compound & space group & system & method & remark & result \\
\hline
LaBiO4 & - & (001) thin film, roughly 10 angstroms thick, using the ordered phase's crystallographic axes, outermost oxygen atoms replaced by selenium & HISS & - & electron affinity 5.32 eV \\
Ga2SnBi2 & I4/mmm & lead dopant on a tin site (Pb_Sn), substituted fraction x = 1/5 & SOGGA11 & - & DOS near EF (about ±0.4 eV) 0.523 states/eV per atom \\
Cu2SnS2Se(110) slab & Cmc21 & 17.3 Å slab & r2SCAN+SOC & doubtful: the gap is so narrow that the bands may be crossed or inverted & calculated Eg^dir 0.138 eV \\
Pt3Ni4Ge4 & P3m1 & Pd substituting for Pt (14-fold site), 1 in 9 & r2SCAN & - & length of lattice vector a 3.953 Å; unit cell dimension c 11.49 Å; average of the 14 shortest interatomic distances from the doping site 2.733 Å; volume change per atom -0.129 % \\